First-principles data

gas-phase dissociative electron attachment e⁻ + Ge(O)Me2 → GeMe2⁻ + O by PBE0-D3(BJ)//ωB97X-D3(BJ) (remark: not checked against measurements) -> 0 K thermochemical limit for the reaction 4.11 eV
amorphous In-Ga-Zn oxide (In:Ga:Zn = 1:3:2), Ga atom (bonded to 5 O; to 4 O without the defect; 3.58 Å from the defect) at an O vacancy (charge +2; the missing O was bonded to 2 In, 1 Ga and 1 Zn; nearest metals Ga at 2.1 Å, In at 2.3 Å, Zn at 2.5 Å, In at 2.7 Å and Ga at 3.6 Å) by LAK on r2SCAN geometries (remark: such values missed their lab check; a learned potential made the glass; includes a lasting rearrangement of the glass) -> quadrupole interaction constant C_Q of the ⁷¹Ga nucleus -18.8 MHz
corundum (Al₂O₃), interstitial cobalt, total magnetic moment 0 μB for q = -1 and 1 μB for q = -2 by r2SCAN (remark: one charge would lose its carrier to a band; this method missed its lab check) -> (-1/-2) level relative to the valence band maximum 7.23 eV, (-1/-2) level's depth below the conduction band minimum -0.08 eV
phosphorus-doped oxide (PSG) with 1 P per 8 Si (Si₃₂P₄O₇₄ cell), one N2 molecule, at the bottleneck of one simulation cell, within a ring of 9 Si and 9 O, centered 1.45 Å from the nearest atom of the unperturbed glass, shortest contact N···O 2.60 Å by rev-vdW-DF2 on r2SCAN+rVV10 geometries (remark: not checked against measurements; the glass is a bond-switching model) -> energy barrier for permeation from the gas phase to the highest saddle point on the most favourable path through the glass 1.02 eV, Ea for diffusion (highest transition state on the easiest route through the glass vs. the most stable site) 1.35 eV
wurtzite BeO (P6₃mc), interstitial hydrogen paired with interstitial hydrogen, energetically preferred configuration in each charge state by DD-r2SCAN (remark: the pair may not be bound; not checked against measurements) -> (+2/0) level relative to the valence band maximum 5.14 eV, pressure coefficient of ε(+2/0) − EV -6 meV/GPa, d[EC − ε(+2/0)]/dP 57 meV/GPa
CoSi₂(111) (bare, Si-Co-Si termination), C atom (in C2H5; bonded to 2 H and C, and to Si of the surface; one of 2 alike) of reacted AlEt3 (split into C2H5Al (on Co and Si) and 2 × C2H5 (on Si)), adsorbed at a surface density of 0.91 × 10¹⁴ per cm² by PBEsol ΔSCF on r2SCAN+rVV10 geometries (remark: its lab check passed, but had no case like this; other products may be lower) -> C 1s core-level binding energy relative to EF (calibrated against one experimental peak) 283.52 eV
free-standing (101) slab of tetragonal (P42/nmc) HfO₂ with 8 cation layers, orientation given for a 3.6 × 3.6 × 5.2 Å bulk cell, top and bottom each with 4 × (O exchanged for 2 F) per 45 Å² by r2SCAN+rVV10 (remark: not checked against measurements; it may have no barrier to the lower form; only metastable) -> expansion (+) or contraction (−) of the 1–2 cation layer spacing relative to bulk (numbering starts at the face with the higher vacuum level) 5.1 %, expansion (+) or contraction (−) of the 2–3 cation layer spacing relative to bulk (numbering starts at the face with the higher vacuum level) 1.1 %, expansion (+) or contraction (−) of the 3–4 cation layer spacing relative to bulk (numbering starts at the face with the higher vacuum level) 0.2 %, expansion (+) or contraction (−) of the 4–5 cation layer spacing relative to bulk (numbering starts at the face with the higher vacuum level) 0.3 %, expansion (+) or contraction (−) of the 5–6 cation layer spacing relative to bulk (numbering starts at the face with the higher vacuum level) 0.3 %, expansion (+) or contraction (−) of the 6–7 cation layer spacing relative to bulk (numbering starts at the face with the higher vacuum level) 1.7 %
a-In–Ga–Zn–O with cation ratio In:Ga:Zn = 4:1:1, Zn atom (with a share of the trapped electrons; neighbours O at 1.93, 1.94 and 2.15 Å; nearest metal In at 2.64 Å; 1.76 Å from the defect) at an O vacancy holding one H (charge -1; as H on metal; the missing O was bonded to 2 In, 1 Ga and 1 Zn; nearest metals Zn at 1.8 Å, In at 1.8 Å, Zn at 2.5 Å, In at 2.7 Å and In at 3.5 Å) by HSE06 on r2SCAN geometries (remark: such values missed their lab check; a learned potential made the glass; it may ionize in a larger cell; metals trap two of the electrons, and in HSE06 such forms are almost never as stable as charge +1) -> QCC C_Q for Zn-67 24.6 MHz, quadrupolar asymmetry parameter ηQ 0.32
Ge + Tl system (two neutral atoms in free space), lowest electronic state found, interaction energy divided by the bare nuclear Coulomb repulsion by scalar-relativistic r2SCAN (remark: not checked against measurements; lacks spin-orbit coupling, which matters here) -> screening function φ(1.8 Å) 0.000230, screening function φ(2 Å) 5e-05, screening function φ(2.2 Å) -6.54e-05, screening function φ(2.4 Å) -0.000127
ion-pair dissociation channel e⁻ + InOI → InO⁺ + I⁻ + e⁻ (gas phase, cation as loosely bound fragments) by CCSD(T)//ωB97X-D3(BJ) (remark: not checked against measurements) -> 0 K thermochemical limit for the reaction 8.17 eV
[PtCl₆]2− in water, singlet octahedral complex by ωB97M-V/SMD//B3LYP-D4 with 12 explicit outer waters -> total IAO charge on the outer water molecules -0.27 e
amorphous SiO₂ dried to 1.4 free OH per nm², with strained Si atoms exposed, reaction O-H* + Ge2H6 → O-GeH3* + GeH4, 1.45 nm² periodic slab, gas held at 10 Pa by transition-state theory on ωB97M-V//r2SCAN+rVV10 (remark: r2SCAN+rVV10 missed its lab check on sticking probabilities; one patch of a glass that a learned potential made; the slab has a lower form; with estimated vibrations) -> log₁₀ of the net reaction rate per surface site (s⁻¹) at 150 °C, side reactions ignored -22.0, log₁₀ of the net reaction rate per surface site (s⁻¹) at 250 °C, side reactions ignored -18.0, log₁₀ of the net reaction rate per surface site (s⁻¹) at 350 °C, side reactions ignored -15.2, log₁₀ of the net reaction rate per surface site (s⁻¹) at 450 °C, side reactions ignored -13.2